First-principles data

compound  symmetry  theory  remark  lattice constant c [Å]
MgAu2F8  C2/m  r²SCAN+rVV10  doubtful  5.320